Simulation summary

compound & symmetry & case & functional & remark & result & measured \\
\hline
WSi$_2$ (tungsten disilicide) & #194 & - & HSE06+D3 & - & theoretical band gap 0.00 eV & WSi2 (hexagonal, P6222): band gap = 0.4 eV (film, thermal gap from intrinsic region above 800 K, metastable phase, sheet resistivity vs temperature) \\
Ta$_5$Be$_{12}$Bi$_{28}$ & #156 & - & r2SCAN & - & energy of formation 0.01 eV/atom & - \\
Cu$_2$WSe$_4$ (copper tungsten selenide) & #121 & - & r²SCAN+rVV10 & - & bulk modulus 29 GPa & - \\
SiTe$_2$ (silicon ditelluride) & #122 & - & HSE06 & - & net moment 0.00 μB/atom & - \\
IrBe (20$\bar{2}$1) surface & #187 & - & r2SCAN & - & surface energy 2.78 J/m2 & - \\
Li$_6$CuH$_8$ & #225 & - & r2SCAN & - & density 1.53 g/cm³; cohesive energy 2.43 eV/atom; states at Fermi level 0.109 per eV per atom & - \\
FeSbO$_4$ (iron antimonate) & #65 & - & r²SCAN+U & - & net moment 0.00 μB/atom & - \\
Cr$_3$PdN & #221 & - & OFR2 & - & energy of formation -0.30 eV/atom & - \\
Y$_4$C$_3$Br$_4$ & #2 & - & r²SCAN+D4 & - & volume 23.4 Å³/atom & - \\
Sr$_4$Ta$_3$VO$_{12}$ & #148 & - & r2SCAN & - & least plasma energy over polarisations 1.10 eV; ratio of the second-greatest to the greatest of the three principal plasma energies 1; share of sunlight that a flat surface absorbs 73 %; transmittance of daylight through a film 200 nm thick 8 %; plasmonic quality −ε1/ε2 at 555 nm 0.00; reflectance at 555 nm 9 % & - \\
LiAgAl2Te4 & Pc & - & r2SCAN & - & net moment 0.00 μB/atom & - \\
Mg$_2$IrTcO$_6$ & #14 & - & r2SCAN & - & lead of parallel spins over the best other order -8 meV per magnetic atom & - \\
Ga$_2$TiO$_5$ & #62 & - & r2SCAN & without LO-TO splitting & top optical phonon 803 cm-1 & - \\
CuAu-ordered copper gallium sulfide (001) surface & #115 & - & r2SCAN & - & ionization energy 4.83 eV & - \\
MgS & F-43m & temperature: 300 & HSE06 & - & lattice thermal conductivity in its best direction at 300 K by the Boltzmann equation in HSE06 42.27 W/(m K); mean lattice thermal conductivity with one isotope of each element at 300 K by the Boltzmann equation in HSE06 44.82 W/(m K); share of the heat-carrying phonons' scattering that is by four-phonon collisions at 300 K by the Boltzmann equation in HSE06 11.9 %; free path beyond which half of the heat is carried at 300 K by the Boltzmann equation in HSE06 64.6 nm; lattice thermal conductivity along a at 300 K by the Boltzmann equation in HSE06 42.27 W/(m K); lattice thermal conductivity along b at 300 K by the Boltzmann equation in HSE06 42.27 W/(m K) & - \\
La$_3$ScO$_6$ & #148 & - & HSE06 & - & theoretical least direct gap 5.63 eV; density 5.64 g/cm³; energy above competing phases 32 meV/atom & - \\
AlSBr & #198 & - & r2SCAN & - & net moment 0.00 μB/atom & - \\
Hf$_3$SiO$_8$ & #121 & - & r2SCAN & - & electronic permittivity 4.35; lowest optical vibration 88 cm⁻¹; highest vibration at Γ, with the longitudinal shift 929 cm⁻¹; largest principal refractive index 2.11; largest principal Born charge of Hf 5.95 e & - \\
tungsten aluminum boride MAB phase (111) surface & - & - & PBEsol & - & surface energy 2.32 J/m2 & - \\
AgUS3 & Pnma & - & r²SCAN with independent particles and HSE06's gap, at long wavelengths & - & long-wave birefringence by independent particles 0.224; long-wave refractive index by independent particles 3.14 & - \\
CsGaSi7Te12 & P1 & - & PBEsol & - & density 3.47 g/cm³; energy above competing phases 33 meV/atom & - \\
Cs$_2$MgSnCl$_6$ & #225 & - & r2SCAN & - & volume 30.1 Å³/atom & - \\
ScZrTi & #187 & - & r2SCAN & - & volume 21.2 Å³/atom & - \\
Li$_5$Ag$_2$CuMg$_4$Ge$_4$Te$_{16}$ & #1 & - & r2SCAN & - & density 4.54 g/cm³; energy above competing phases 12 meV/atom; cohesive energy 2.96 eV/atom & - \\